r2SCAN0 predicts that LuPrTeO6 (I4, #79) has a static dielectric constant κ of 8.8.

r2SCAN+rVV10 gives zirconium aluminum carbide (Zr4AlC3) (P6_3/mmc, #194) a volumetric mass density of 5.84 g/cm³, an energy above the lowest-energy combination of other phases of 17 meV atom⁻¹, an atomization energy per atom of 7.26 eV/atom and a DOS at E_F of 0.18 per eV per atom.

DFT (r2SCAN) gives Al2Mg3Si6O18 (Cccm, #66) (remark: without LO-TO splitting) a highest-frequency Γ mode without LO–TO splitting of 1187 cm-1.

r2SCAN+U gives uranium tungsten oxide (UWO6) (P1, #1) a formation energy from the elements of -2.73 eV/atom.

DFT (r2SCAN) gives Hf4Cr3Ag2Si3O24 (Pnc2, #30) an average volume per atom of 15.3 Å³/atom.

DFT (r2SCAN) gives Be3SiO5 (P-1, #2) a calculated band-gap energy of 6.39 eV.

r2SCAN+rVV10 predicts that vanadium molybdenum oxide (V2MoO8) (Cmm2, #35) has a total magnetic moment per atom of 0.00 μB per atom.

r2SCAN, quasi-harmonic to first order predicts that europium palladium selenide (EuPd3Se4) (Pm-3n, #223) has a mean linear thermal expansion coefficient at 300 K from r2SCAN of 8.7 ×10⁻⁶ K⁻¹, a r²SCAN mean coefficient of linear thermal expansion (CLTE) between 300 and 1000 K of 9.2 ×10⁻⁶ K⁻¹, a r2SCAN-calculated mean Grüneisen constant at 300 K of 1.24 and an isochoric temperature derivative of pressure at 300 K from r2SCAN of 2.29 MPa/K.